DFT results

Within DFT (PBEsol), tetragonal Pd5 Ta1 Zn4(110) [P4/mmm, #123] (thickness t = 8.0 Å) is found to have a specific surface energy of 1.9 J m⁻².
orthorhombic Co1 Cu2 Ni3 [Pmn21, #31] was studied in DFT (PBEsol), where its a-axis length equals 2.460 Å, its lattice parameter b equals 4.290 Å, its c lattice constant equals 12.16 Å, its crystallographic density D_x equals 9.370 g/cc, its mean nearest-neighbour distance equals 2.435 Å and its shortest nearest-neighbor distance equals 2.415 Å.
Within r2SCAN meta-GGA, Ga4Bi3SbS8 [R-3m] is found to have a mean atomic volume of 23 Å^3/atom.
tetragonal La1 Rh1 Sc1 Si2 [I-4m2, #119] was studied in r2SCAN+SOC, where its density of states N(E) averaged over approximately E_F ± 0.4 eV equals 0.415 states/eV per atom.
Within DFT (PBEsol), monoclinic Ag1 Cu1 O4 Sc2 [C2/m, #12] is found to have a ΔE_mix vs. P63/mmc ScCuO2 and P63/mmc ScAgO2 of 13.19 meV atom⁻¹ and a hole effective mass (harmonic mean over directions) of 1.292 mₑ.
Within r2SCAN meta-GGA, neutral interstitial B in monoclinic Ag3 Au2 [C2/m, #12] (30-atom supercell) is found to have a largest displacement of a host atom of 0.205 Å.
Within HSE06 hybrid DFT, the (110) surface of Sc5Ag4Zn [P4/mmm] (9.5 Å film) is found to have a work function Φ of 3.7 eV.
Within HSE06 hybrid DFT, monoclinic Nb1 O5 V1(010) [P21/m, #11] (thickness t = 3.7 Å) is found to have a calculated smallest direct gap of 3.902 eV.
Within v2-sregTM, a Pb-on-Sb substitution (site 1 of 3) in orthorhombic Ag1 Ba2 Sb4 Zn3 [C222, #21] (1/12 substitution) is found to have a density of states N(E) averaged over approximately E_F ± 0.4 eV of 0.255 states/eV per atom.
Within PET-OMat-S (machine-learned potential), Y6Ni2LiCu3Al6 [P-6] is found to have a mean atomic volume of 19 Å^3/atom.
Within r2SCAN meta-GGA, triclinic Al7 As2 P4 Sb1 [P1, #1] is found to have a mean As–neighbor distance (4 nearest neighbors) of 2.457 Å.
Within SCAN+rVV10, orthorhombic Lu2 O5 Ti1(001) [Cmcm, #63] (thickness t = 15.4 Å) (remark: doubtful: it includes the strain energy of another functional's geometry) is found to have a specific surface energy of 1.7 J m⁻².
Within HSE06 hybrid DFT, monoclinic Mn2 O8 Sn1 Sr2 [C2/m, #12] is found to have a calculated band gap E_g of 3.3 eV.
Within DFT (PBEsol), a Re-on-Ge substitution (6-fold site) in gamma-germanium nitride [Fd-3m, #227] (1/12 substitution) is found to have a substitution energy E_sub of 1.9 eV.
Within r2SCAN meta-GGA, a Ga-on-Cd substitution in tetragonal ordered CdSn0.5Si0.5As2 [I-42m, #121] (1/8 substitution) is found to have a density of states N(E) averaged over approximately E_F ± 0.4 eV of 0.135 states/eV per atom.
orthorhombic Co1 P1 Ti1(001) [Pnma, #62] (thickness t = 6.8 Å) was studied in r2SCAN meta-GGA, where its mean nearest-neighbour distance equals 2.309 Å, its slab thickness d between the centres of the outermost atoms equals 5.598 Å and its shortest nearest-neighbor distance equals 2.173 Å.